Calculated properties

When monoclinic C₉H₇NO₄ (P2₁, monoclinic) is calculated with r2SCAN+rVV10, the electron mass (along b) is 16 m_e and the electron mass (along a) is 22 m_e.